Computed values

| Compound | Functional | Clearing threshold in Δμ [eV] | Phase-boundary distance [eV] | Energy change upon segregation ΔE_seg [eV] |
|---|---|---|---|---|
| B in Si(001) at +4% strain under Sb at Δμ = −0.45 eV | VASP (PBE) | -1.01 | 0.43 | -0.0275 |